Calculated properties

[MACE-MPA-0 (machine-learned potential)] trigonal GaIn2As2Sb [P3m1, trigonal]: volume = 30.0 Å³ per atom
[PBEsol] monoclinic Ni6Pt [C2/m, monoclinic]: density of states within about 0.2 eV of the Fermi level = 1.596 states/eV per atom, spin polarisation near the Fermi level = -73.88 %, largest spin moment on one atom = 0.652 μB